Computed values

PtN2O2 [R-3m] / r2SCAN+rVV10 / average volume per atom 13.3 Å³/atom
BaTaO3 [P63/mmc] / DFT (r2SCAN) / average volume per atom 14.2 Å³/atom
RhLiZnGa [Pm], +1.5% uniaxial strain along [001] / MACE-MPA-0 (machine-learned potential) / average volume per atom 14.3 Å³/atom
CdHgSTe [P3m1] / DFT (LDA) / average volume per atom 29.0 Å³/atom